Computed values

| formula | symmetry | system | method | remark | result |
|---|---|---|---|---|---|
| orthorhombic Zn$_2$PdBa | #63 | - | DFT (PBEsol) | - | near-Fermi-level density of states (DOS, window half-width ≈ 0.4 eV) 0.474 states/eV per atom |
| monoclinic NbMg$_5$O$_6$ | #12 | - | OFR2 | - | near-Fermi-level density of states (DOS, window half-width ≈ 0.4 eV) 0.571 states/eV per atom |
| In2Ga3As4Sb | Cm | neutral Ga vacancy (next to 2 As and 2 Sb), 30-atom cell, from the pure elements | optPBE-vdW | doubtful | formation energy 2.39 eV |
| In3Al3N4As2 | Cm | neutral In vacancy (site 1 of 3), 36-atom cell, from the pure elements | r2SCAN+D4 | - | formation energy -0.36 eV |
| ZrSe2Br2 | P-1 | - | HSE06+D3 | - | calculated energy gap 2.10 eV |
| Y5N | R-3m | - | r2SCAN+SOC | doubtful: it includes the strain energy of another functional's geometry | formation energy -0.59 eV per atom |
| tetragonal AlGaCu(100) surface | #129 | 22.4 Å film | BEEF-vdW | doubtful: it includes the strain energy of another functional's geometry | specific surface energy 1.08 J m⁻² |
| Al2TaNbO8 | Cm | - | PBEsol+DMFT | - | largest screened d-shell local moment in the paramagnetic phase 0.000 μ_B; maximum instantaneous local moment of a d shell 1.371 μ_B |
| ZrTi3Se8 | - | sheet | r2SCAN meta-GGA | - | ionization energy 5.47 eV |
| monoclinic AuNi$_4$ | #12 | - | PET-OMat-S (machine-learned potential) | - | modulus of rigidity (Hill average) 61.55 GPa; Hill Young's modulus E$_H$ 166.1 GPa; Poisson's ratio (Hill) 0.349; polycrystalline longitudinal elastic wave velocity v$_l$ 4.762 km s⁻¹; polycrystalline transverse sound velocity 2.293 km s⁻¹; elastic-constant Debye temperature T$_D$ 332.9 K |
| NiSi (nickel monosilicide) | - | film with its surfaces parallel to the (001) planes, about 8 Å thick, with Ti for the outermost Ni | DFT (PBEsol) | - | near-Fermi-level density of states (DOS, window half-width ≈ 0.2 eV) 0.694 states/eV per atom |
| pyrite-type PdN2 | Pa-3 | Ca substituting for Pd, 1 in 8 | LAK | - | calculated ε(lowest unoccupied) − ε(highest occupied) 0.000 eV |